Calculated properties

hybrid DFT (HSE06) run on VRh (space group P4/mmm) finished: density of states within about 0.2 eV of the Fermi energy = 0.810 states/eV per atom, mean Fermi velocity ⟨vF⟩ = 5.806 10⁵ m/s
hybrid DFT (HSE06) run on TiNbMoAl (space group P4mm), +3.6% shear strain between [001] and [110] finished: density of states within about 0.2 eV of the Fermi energy = 0.309 states/eV per atom, mean Fermi velocity ⟨vF⟩ = 3.192 10⁵ m/s, strain energy = 5.421 meV atom⁻¹, shearing stress = 2.779 GPa
vdW-DF-cx run on WPtS2Se2 (space group C2/m) finished: density of states within about 0.2 eV of the Fermi energy = 0.453 states/eV per atom
OFR2 run on Hf3MoN4 (space group I4/mmm) finished: density of states within about 0.2 eV of the Fermi energy = 0.516 states/eV per atom
SG4 run on Ag2PdSn (space group Amm2), at the lattice parameters of Ag2InSn finished: density of states within about 0.2 eV of the Fermi energy = 0.367 states/eV per atom, mean Fermi velocity ⟨vF⟩ = 6.242 10⁵ m/s
DFT-PBEsol run on Sc2CH2 (space group P-3m1), +1% biaxial strain in the (0001) plane finished: density of states within about 0.2 eV of the Fermi energy = 0.148 states/eV per atom, strain energy = 1.888 meV atom⁻¹, mean biaxial stress (tension positive) = 2.814 GPa
LAK run on ordered SnS0.2Se0.4Te0.4 (space group R3m), at the lattice parameters of Ge5SSe2Te2 finished: density of states within about 0.2 eV of the Fermi energy = 0.133 states/eV per atom
DFT (r2SCAN) run on SrGa2 (space group P6/mmm), at the lattice parameters of LaGa2 finished: density of states within about 0.2 eV of the Fermi energy = 0.468 states/eV per atom, mean Fermi velocity ⟨vF⟩ = 4.994 10⁵ m/s, Drude ħω_p (rms average over x, y and z) = 3.874 eV, Drude plasma frequency for light polarized in the basal plane = 4.175 eV, free-carrier plasma energy in the c direction = 3.187 eV, orientation-averaged ρλ product = 19.52 10⁻¹⁶ Ω m²
PBEsol+SOC run on Zr3Ga (space group Pm-3m), at the lattice parameters of Zr3Sn finished: density of states within about 0.2 eV of the Fermi energy = 0.784 states/eV per atom, mean Fermi velocity ⟨vF⟩ = 3.325 10⁵ m/s
hybrid DFT (HSE06) run on ScAg2Si2 (space group I4/mmm) finished: density of states within about 0.2 eV of the Fermi energy = 0.199 states/eV per atom, Voigt–Reuss–Hill shear modulus = 46.31 GPa, isotropic Young's modulus in the Voigt–Reuss–Hill (VRH) scheme = 121.5 GPa, second-order elastic constant C11 = 150.7 GPa, second-order elastic constant C12 = 87.10 GPa, second-order elastic constant C13 = 77.72 GPa
DFT-PBEsol run on Ga4AlNAs4 (space group R3m) finished: density of states within about 0.2 eV of the Fermi energy = 0.071 states/eV per atom
HSEsol run on cubic Laves phase TiCr2, under biaxial strain of +3% in the (001) plane finished: density of states within about 0.2 eV of the Fermi energy = 0.354 states/eV per atom, strain energy = 18.45 meV atom⁻¹, mean biaxial stress (tension positive) = 7.485 GPa